Calculated properties

Crystal & Symmetry & System & Method & Remark & Result & lab value \\
\hline
cubic Al$_4$P$_3$N & P$\bar{4}$3m & - & PET-OMAD-S (machine-learned potential) & - & average volume per atom 17.4 Å³/atom & - \\
La4HfZr2O12 & R-3 & -1% uniaxial strain along [11-20] & PBEsol & - & electron band mass 1.35 m_e & - \\
orthorhombic Al$_4$P$_2$BiSb & Pmm2 & uniaxial strain ε = +1.2% along [010] & PBE+D3(BJ) & - & average volume per atom 25.4 Å³/atom & - \\
orthorhombic Cd$_2$SbVO$_6$ & Cmc2$_1$ & - & PBE+U & - & enthalpy of formation -1.69 eV atom⁻¹ & - \\
tetragonal AgPb$_3$ & I4/mmm & biaxially strained by +1.5% in the (100) plane, cell otherwise fixed & PBEsol & - & DOS within ~0.2 eV of E$_F$ 0.424 states/eV per atom; average v$_F$ 9.757 10⁵ m/s; energy relative to the unstrained structure 3.934 meV atom⁻¹; average of the two in-plane principal stresses (tension taken as positive) 1.536 GPa & - \\
rhombohedral TiAl$_3$O$_6$ & R3 & (0001) in-plane biaxial strain of +1.5% & MACE-MPA-0 (machine-learned potential) & - & average volume per atom 9.3 Å³/atom & - \\
tetragonal Ba$_2$ZrPbO$_6$ & P4/mmm & - & HSE06 & - & computed minimum vertical band gap 3.333 eV & - \\
spinel Y$_2$CdS$_4$ & - & - & r²SCAN+D3(BJ)-ATM & without LO-TO splitting & highest Γ-point phonon frequency 341 1/cm & - \\
hexagonal TaNbN$_2$ & P$\bar{6}$m2 & (10$\bar{1}$0) in-plane biaxial strain of +3.6% & revTPSS & - & DOS within ~0.2 eV of E$_F$ 0.166 states/eV per atom; average v$_F$ 4.250 10⁵ m/s & - \\
rhombohedral Hf$_4$CN$_3$ & R$\bar{3}$m & uniaxial strain ε = +1% along [0001] & PBEsol & - & DOS within ~0.2 eV of E$_F$ 0.273 states/eV per atom; energy relative to the unstrained structure 1.323 meV atom⁻¹; uniaxial normal stress (compression negative) 3.815 GPa & - \\
Mo$_2$SeS$_3$ & - & isolated sheet, -0.8% equibiaxial in-plane strain & CHGNet 0.3.0 (machine-learned potential) & - & lowest zone-center optical phonon frequency (negative if imaginary) 125.2 1/cm & - \\
monoclinic PdNiGeSi & Pm & - & r²SCAN & - & average volume per atom 14.1 Å³/atom & - \\
orthorhombic SnSiO$_4$ & Cmmm & (010) in-plane biaxial strain of +1% & rigid-ion Morse (force field) & - & average volume per atom 10.2 Å³/atom & - \\
trigonal InGa$_2$Al$_3$N$_6$ & P3m1 & (11$\bar{2}$0) in-plane biaxial strain of -0.8% & MACE-MPA-0 (machine-learned potential) & - & energy relative to the unstrained structure 1.564 meV atom⁻¹; average of the two in-plane principal stresses (tension taken as positive) -2.650 GPa & - \\
tetragonal In$_4$Te$_2$SeS & I$\bar{4}$m2 & biaxially strained by +4.5% in the (001) plane, cell otherwise fixed & PBEsol & doubtful & energy relative to the unstrained structure 34.09 meV atom⁻¹ & - \\
monoclinic CuIn$_4$ & C2/m & - & PET-MAD-S 1.6 (machine-learned potential) & doubtful: it relaxed to a cell whose proportions differ from the given one's by over 8% & compression modulus 47 GPa & - \\
rhombohedral MgCdZn$_4$S$_6$ & R3m & (11$\bar{2}$0) in-plane biaxial strain of +1% & MACE-MPA-0 (machine-learned potential) & - & average volume per atom 21.9 Å³/atom & - \\
ZrHfSiGe & Pmm2 & on the lattice of ZrVSiGe & LDA & - & mean NN distance 2.557 Å; Hf-site bond length averaged over the 6 nearest neighbours 2.625 Å & - \\
tetragonal FeCo$_2$MnNi$_4$ & P$\bar{4}$m2 & - & RPBE & - & magnetic moment per atom 1.47 μB per atom & - \\
rhombohedral Sb & R$\bar{3}$m & uniaxial strain ε = +1.2% along [0001] & PBE & - & energy relative to the unstrained structure 0.226 meV atom⁻¹; uniaxial normal stress (compression negative) 0.326 GPa & - \\
orthorhombic Ti$_2$Cl$_3$I$_3$ & Amm2 & uniaxial strain ε = -1% along [100] & PBE+D3(BJ) & - & largest atomic spin magnetic moment 0.138 μ_B; energy relative to the unstrained structure 0.623 meV atom⁻¹; uniaxial normal stress (compression negative) -0.617 GPa & - \\
rhombohedral Zr$_2$CN & R$\bar{3}$m & uniaxial strain ε = -2.25% along [11$\bar{2}$0] & PBEsol & - & average volume per atom 12.1 Å³/atom & - \\
orthorhombic Pb$_3$S$_2$Se & Immm & - & PBE & - & average volume per atom 28.1 Å³/atom & - \\
tetragonal LiAlSi$_2$N$_4$ & I$\bar{4}$ & - & PET-OMAD-S+D3(BJ) (machine-learned potential) & - & lowest zone-center optical phonon frequency (negative if imaginary) 357.3 1/cm & - \\
rhombohedral Ga$_3$Al$_2$Sb$_5$ & R3m & uniaxial strain ε = -1.5% along [1$\bar{1}$00] & LDA & - & computed minimum vertical band gap 0.343 eV & Al0.4Ga0.6Sb (alloy, F-43m): band gap 1.16 eV (300 K, cast ingot, p-type 8.6e17 to 2.8e18 cm-3, optical) \\
tetragonal KLaZr$_2$O$_6$ & P4/mmm & - & PBEsol+U & doubtful & reciprocal of the direction-averaged inverse hole effective mass 1.582 m_e & - \\
WMo3S8 & P-6m2 & - & PBE+D3(BJ) & - & average volume per atom 17.3 Å³/atom & - \\
LiNbO3-type ZnSnO$_3$ & R3c & - & PBEsol & - & electron band mass 0.19 m_e & - \\
ZrSnSe$_3$Te & - & isolated sheet & PBEsol & - & lowest zone-center optical phonon frequency (negative if imaginary) 47.16 1/cm & - \\
beta-Si$_3$N$_4$ & - & uniaxial strain ε = +1.2% along [11$\bar{2}$0] & PBEsol & - & computed minimum vertical band gap 4.405 eV & unstrained Si3N4 (c (cubic), Fd-3m): band gap 4.8 eV \\
hexagonal FeTaS$_4$ & P$\bar{6}$m2 & (0001) in-plane biaxial strain of -3% & PBE+D3(BJ) & - & DOS within ~0.2 eV of E$_F$ 0.610 states/eV per atom; spin polarization around the Fermi energy -12.93 %; largest atomic spin magnetic moment 1.448 μ_B; energy relative to the unstrained structure 22.83 meV atom⁻¹; average of the two in-plane principal stresses (tension taken as positive) -7.368 GPa & - \\
GeSiN2O & Cm & +3% uniaxial strain along [010] & PBE & - & computed minimum vertical band gap 3.199 eV & - \\